First-principles data

| Compound | Symmetry | Functional | Result | measured |
|---|---|---|---|---|
| LaAgSe2 (lanthanum silver selenide) | No. 14 | r2SCAN meta-GGA | calculated density 6.60 g/cm^3; energy relative to competing phases -13 meV atom⁻¹; atomisation energy per atom 4.50 eV atom⁻¹ | - |
| Pd3Sb2Te2 | R-3m | rev-vdW-DF2 | calculated density 8.28 g/cm^3; energy relative to competing phases 29 meV atom⁻¹; electronic density of states at the Fermi level N(E_F) 0.53 per eV per atom | - |
| half-Heusler TiNiSn | No. 216 | r2SCAN meta-GGA | calculated density 7.27 g/cm^3; energy relative to competing phases -144 meV atom⁻¹; atomisation energy per atom 4.78 eV atom⁻¹ | density 7.14 g/cm³ (AgAsMg type, powder, X-ray density) |
| Pr-Th-Os-Tl compound Pr22ThOs7Tl4 | No. 186 | r2SCAN meta-GGA | calculated density 9.09 g/cm^3; energy relative to competing phases 24 meV atom⁻¹; electronic density of states at the Fermi level N(E_F) 0.89 per eV per atom | - |
| Cu2Be11Te12 (copper beryllium telluride) | No. 156 | r2SCAN meta-GGA | calculated density 5.24 g/cm^3; energy relative to competing phases 56 meV atom⁻¹; atomisation energy per atom 3.43 eV atom⁻¹; electronic density of states at the Fermi level N(E_F) 0.06 per eV per atom | - |
| ZrMo6O20 (zirconium molybdenum oxide) | No. 2 | rev-vdW-DF2 | calculated density 4.11 g/cm^3; energy relative to competing phases 30 meV atom⁻¹ | - |
| Hf4Al3SiC7 | No. 156 | r2SCAN meta-GGA | calculated density 8.52 g/cm^3; atomisation energy per atom 6.92 eV atom⁻¹; electronic density of states at the Fermi level N(E_F) 0.077 per eV per atom | - |
| BaSrBiAlO6 | No. 82 | r2SCAN meta-GGA | calculated density 7.11 g/cm^3; atomisation energy per atom 5.13 eV atom⁻¹ | - |
| V2SiS4 | No. 227 | r²SCAN+rVV10 | calculated density 3.51 g/cm^3; energy relative to competing phases 59 meV atom⁻¹; atomisation energy per atom 4.90 eV atom⁻¹ | - |
| Cu3SnO4 (copper tin oxide) | No. 12 | r²SCAN+U | calculated density 6.15 g/cm^3; energy relative to competing phases 28 meV atom⁻¹ | - |
| Cu2SiTe2Se | No. 36 | r2SCAN meta-GGA | calculated density 5.62 g/cm^3; energy relative to competing phases 63 meV atom⁻¹; atomisation energy per atom 3.41 eV atom⁻¹ | - |
| Sc4CON2 | No. 166 | r2SCAN meta-GGA | calculated density 4.15 g/cm^3; energy relative to competing phases 61 meV atom⁻¹; atomisation energy per atom 6.61 eV atom⁻¹; electronic density of states at the Fermi level N(E_F) 0.05 per eV per atom | - |